AgCu₂TaS₄ [I4̄2m] / HSE / calculated band gap: 1.50 eV
Cu₂CdB₂O₆ [P2₁/c] / r²SCAN / calculated band gap: 1.43 eV
Y₂CuAu₃Ga₄ [P4̄m2] / r²SCAN / calculated band gap: 0.00 eV
Sr₅Co₂N₄ [P4/ncc] / HSE / calculated band gap: 1.39 eV
SrZnCmRuO6 [Pc] / HSE / calculated band gap: 2.58 eV
CrTeSe₄ [P2/m] / HSE / calculated band gap: 0.00 eV
MgTaCo₂ [P4/mmm] / r²SCAN / calculated band gap: 0.00 eV
monoclinic HoP₅O₁₄ [C2/c] / HSE (remark: 4f levels left out) / calculated band gap: 7.49 eV
Tl₃Y₂ScS₆ [C2/m] / r2SCAN+rVV10 / calculated band gap: 1.48 eV
Sc₆GeTe₅ [C2/m] / HSE / calculated band gap: 0.00 eV
Na2LiCuTe2 [Ibam] / HSE / calculated band gap: 2.31 eV
La₂CoRu [P2₁/m] / r²SCAN / calculated band gap: 0.00 eV
Gd₃CuSnS₇ [P6₃] / HSE / calculated band gap: 2.56 eV
CsSmMnSe₃ [Cmcm] / HSE (remark: 4f levels left out) / calculated band gap: 2.88 eV
CaLaFeTaO6 [Pc] / r2SCAN+U / calculated band gap: 2.51 eV
Ba₄ZnNb₃O₁₂ [Im3̄m] / HSE / calculated band gap: 0.00 eV